## cubic LaPo [Fm-3m]
PBEsol results
remark: without LO-TO splitting
highest phonon wavenumber at q = 0 (without LO–TO splitting): 134 cm⁻¹

## LaIrSiP [P4/nmm]
HSE06 results
remark: without LO-TO splitting
highest phonon wavenumber at q = 0 (without LO–TO splitting): 531 cm⁻¹

## La4Pd5In [P4/mmm]
PBEsol results
remark: without LO-TO splitting
highest phonon wavenumber at q = 0 (without LO–TO splitting): 144 cm⁻¹

## orthorhombic Fe3PtPdNi7 [Pmmm]
SevenNet-l3i5 (machine-learned potential) results
remark: without LO-TO splitting
highest phonon wavenumber at q = 0 (without LO–TO splitting): 291 cm⁻¹

## trigonal B2Al2NP3 [P3m1]
SevenNet-0 (machine-learned potential) results
remark: without LO-TO splitting
highest phonon wavenumber at q = 0 (without LO–TO splitting): 801 cm⁻¹

## tetragonal WPt4Cu3 [I4/mmm]
PBEsol results
remark: without LO-TO splitting
highest phonon wavenumber at q = 0 (without LO–TO splitting): 213 cm⁻¹

## tetragonal La2Pd3ZnSb4 [P-4m2]
MACE-MPA-0 (machine-learned potential) results
remark: without LO-TO splitting
highest phonon wavenumber at q = 0 (without LO–TO splitting): 196 cm⁻¹

## trigonal TiTa3Si2C6 [P3m1]
MACE-MPA-0 (machine-learned potential) results
remark: without LO-TO splitting
highest phonon wavenumber at q = 0 (without LO–TO splitting): 598 cm⁻¹

## InGa3AsBi3 [Amm2]
BEEF-vdW results
remark: without LO-TO splitting
highest phonon wavenumber at q = 0 (without LO–TO splitting): 190 cm⁻¹

## rhombohedral InAlO3 [R3c]
r2SCAN results
remark: without LO-TO splitting
highest phonon wavenumber at q = 0 (without LO–TO splitting): 698 cm⁻¹

## orthorhombic Na2Ge4O9 [Pca2_1]
SevenNet-0 (machine-learned potential) results
remark: without LO-TO splitting
highest phonon wavenumber at q = 0 (without LO–TO splitting): 823 cm⁻¹

## trigonal ordered Hf1.5Ti0.5BiAs [P3m1]
PET-OMAD-S (machine-learned potential) results
remark: without LO-TO splitting
highest phonon wavenumber at q = 0 (without LO–TO splitting): 278 cm⁻¹